{"compound": "clean (0001) face of AlN in the (2×2) aluminum-adatom phase", "system": "reaction H2O(g) → OH* + H* (dissociative adsorption; OH goes to the Al rest atom and H to the Al adatom) at an adatom and the nearest rest atom (bare Al and bare Al), cell area 1.00 nm²", "method": "r²SCAN+rVV10", "change in the supercell dipole moment along the outward surface normal from the pre-reaction surface to the TS [e Å]": 0.06, "Hirshfeld net atomic charge of the reacting oxygen in the activated complex [e]": -0.25, "Hirshfeld net atomic charge of the reacting hydrogen in the activated complex [e]": 0.01, "change in the cell's outward dipole (with the products adsorbed, from the surface before the step) [e Å]": 0.02}
{"compound": "Si(100)-(2×1), with one F on each dimer atom", "system": "etch step (*Si)SiF3 + HCl(g) → *SiH + SiClF3(g) (HCl breaking the last Si-Si back bond; once the site has reacted with 2 F2), 1.18 nm² cell", "method": "r²SCAN+rVV10", "remark": "may include the relief of strain in an etched pit", "change in supercell dipole along the outward surface normal, from the pre-reaction surface to the post-reaction surface free of gaseous products [e Å]": 0.07}
{"compound": "OH-functionalized amorphous SiO₂ at 4.1 OH/nm²", "system": "etch step (*O)3SiF + HCl(g) + H2O(g) → (*O)2SiClF + *OH + H2O(g) (HCl breaking the Si-O back bond, with H2O as the proton's relay), Si site, starting coordination 1 F (1.58 Å) + 3 O (1.60, 1.61, 1.63 Å), rupture of the 1.63 Å bond, lateral cell area 1.45 nm²", "method": "r²SCAN+rVV10", "remark": "one patch of a glass that a learned potential made; one site of one small amorphous model; the reference surface relaxed to a lower form; the surface is metastable, as it has a lower form", "change in supercell dipole along the outward surface normal, from the pre-reaction surface to the post-reaction surface free of gaseous products [e Å]": -0.10}
{"compound": "(2×1) Ge(100) with one hydrogen atom chemisorbed on each atom of the surface dimers", "system": "etch step (*Ge)2(*GeH)GeF + HF(g) + H2O(g) → (*Ge)(*GeH)GeF2 + *GeH + H2O(g) (HF breaking the Ge-Ge back bond, with H2O as the proton's relay), cell area 1.28 nm²", "method": "r²SCAN+rVV10", "Δμ_z per cell (TS − initial surface, z pointing out of the surface) [e Å]": 0.09, "Hirshfeld (stockholder) charge of the reacting fluorine atom in the activated complex [e]": -0.20, "Hirshfeld (stockholder) charge of the reacting oxygen atom in the activated complex [e]": -0.13, "change in supercell dipole along the outward surface normal, from the pre-reaction surface to the post-reaction surface free of gaseous products [e Å]": -0.16}
{"compound": "fluorinated monoclinic ZrO2(-111), with 18.0 F per nm²", "system": "etch step HCl(g) → Cl (on 1 Zr) + H (on 1 O) (HCl splitting its H-Cl bond, starting over Zr and O), cell area 1.33 nm²", "method": "r²SCAN+rVV10", "remark": "the saddle covers only a later part of the step; the surface is metastable, as it has a lower form", "Δμ_z per cell (TS − initial surface, z pointing out of the surface) [e Å]": -0.18}
{"compound": "non-crystalline Si₃N₄ with surface concentrations [NH₂] = 4.3 nm⁻² and [NH] = 4.3 nm⁻²", "system": "etch step (*N)3Si(NH2) + HF(g) → (*N)2SiF(NH2) + *NH (HF breaking the Si-N back bond, with a neighbouring group of the surface as the proton's relay), surface Si with pre-reaction bonds to N of 1.72, 1.75, 1.77 and 1.77 Å, of which the 1.77 Å one breaks, lateral cell area 1.16 nm²", "method": "r²SCAN+rVV10", "remark": "one patch of a glass that a learned potential made; one site of one small amorphous model; the saddle covers only a later part of the step; the surface is metastable, as it has a lower form", "Δμ_z per cell (TS − initial surface, z pointing out of the surface) [e Å]": -0.01, "Hirshfeld (stockholder) charge of the reacting silicon atom in the activated complex [e]": 0.51, "Hirshfeld (stockholder) charge of the reacting fluorine atom in the activated complex [e]": -0.17}
{"compound": "Si₀.₅Ge₀.₅(100)-(2×1):H (one H per dimer atom)", "system": "etch step (*Si)GeH3 → *SiH + GeH2(g) (GeH2 leaving; once the site has reacted with 2 H2), Ge site with initial bond lengths Ge–H 1.53, 1.53, 1.54 Å and Ge–Si 2.39 Å, 1.53 and 2.39 Å bonds cleaved, 1.22 nm² cell", "method": "r²SCAN+rVV10", "remark": "one random arrangement of the alloy; the saddle covers only part of the step", "Δμ_z per cell (TS − initial surface, z pointing out of the surface) [e Å]": 0.00, "Hirshfeld (stockholder) charge of the reacting silicon atom in the activated complex [e]": 0.06, "Hirshfeld (stockholder) charge of the reacting germanium atom in the activated complex [e]": 0.12, "Hirshfeld (stockholder) charge of the reacting hydrogen atom in the activated complex [e]": -0.05}
{"compound": "clean Si(001)-2×1, strained by −1.5% in its plane", "system": "neutral C atom on Si's site, 2.29 nm² cell", "method": "r²SCAN+rVV10", "change in the cell's outward dipole (with C in the top atomic layer, from the slab with C in the ninth atomic layer) [e Å]": 0.06, "change in the cell's outward dipole (with C in the second atomic layer, from the slab with C in the ninth atomic layer) [e Å]": -0.01, "change in the cell's outward dipole (with C in the third atomic layer (between the dimer rows), from the slab with C in the ninth atomic layer) [e Å]": -0.02, "change in the cell's outward dipole (with C in the third atomic layer (under a dimer row), from the slab with C in the ninth atomic layer) [e Å]": -0.01, "change in the cell's outward dipole (with C in the fourth atomic layer (between the dimer rows), from the slab with C in the ninth atomic layer) [e Å]": -0.01, "change in the cell's outward dipole (with C in the fourth atomic layer (under a dimer row), from the slab with C in the ninth atomic layer) [e Å]": 0.01}
{"compound": "2×1-reconstructed, hydrogen-passivated silicon (001) surface under −1.5% epitaxial strain", "system": "neutral Sb atom on Si's site, cell area 2.29 nm²", "method": "r²SCAN+rVV10", "remark": "a state is metallic, and so sensitive to the k-mesh", "change in the cell's outward dipole (with Sb in the top atomic layer, from the slab with Sb in the ninth atomic layer) [e Å]": 0.71, "change in the cell's outward dipole (with Sb in the third atomic layer (between the dimer rows), from the slab with Sb in the ninth atomic layer) [e Å]": 0.44, "change in the cell's outward dipole (with Sb in the third atomic layer (under a dimer row), from the slab with Sb in the ninth atomic layer) [e Å]": 0.44, "change in the cell's outward dipole (with Sb in the fourth atomic layer (between the dimer rows), from the slab with Sb in the ninth atomic layer) [e Å]": 0.43, "change in the cell's outward dipole (with Sb in the fourth atomic layer (under a dimer row), from the slab with Sb in the ninth atomic layer) [e Å]": 0.40, "change in the cell's outward dipole (with Sb in the sixth atomic layer, from the slab with Sb in the ninth atomic layer) [e Å]": 0.23}
{"compound": "fluorinated bixbyite In₂O₃(111) at a bridging F coverage of 3.4 nm⁻²", "system": "etch step *InF2 + *O + HF(g) + HF(g) → *InF2-F + *O-H + HF(g) (HF splitting its H-F bond over InF2 and O, with a second HF as the proton's relay), cell area 1.78 nm²", "method": "r²SCAN+rVV10", "change in supercell dipole along the outward surface normal, from the pre-reaction surface to the post-reaction surface free of gaseous products [e Å]": -0.20}